DFT results

With DFT-LDA, we obtain for a 2D form of lead(II) selenide a calculated bandgap energy of 1.04 eV. With GGA-PBE, we obtain for In2NAs (R3m, no. 160) (biaxially strained by +0.8% in the (0001) plane) a volume of 22.5 Å^3/atom. Calculations on ordered Hf0.5Zr0.5O2 (C2/m, no. 12) (cell parameters taken from HfTiO4) with GGA-PBEsol yield an average nearest-neighbor distance of 1.986 Å and an avg. NN distance at the Zr site (6 neighbors) of 2.025 Å. With GGA-PBEsol, we obtain for WTi3CN3 (P3m1) (+0.5% uniaxial strain along [11-20]) a density of electronic states g(E) within roughly 0.2 eV on either side of the Fermi level of 0.665 states/eV per atom.